Compound; System; Functional; Remark; dNN of Sr [angstrom]
additional Sr atom in carbon-doped oxide (SiCOH) with one methyl per Si atom; in the +1 charge state, mean over the most stable site of each cell; r2SCAN meta-GGA; "this method missed its lab check; the glass is a bond-switching model"; 2.47
strontium interstitial in hydrogenated SiCN glass, 39 at.% hydrogen; in the 0 charge state, mean over the most stable site of each cell; r2SCAN meta-GGA; "this method missed its lab check; the glass is a bond-switching model"; 2.45